DFT results

Si: the Si(001) surface with 2 N, 1 O and 1 H added, and 1 Si removed, structure b2fb27 by DFT-r2SCAN → energy from the start -2.01 eV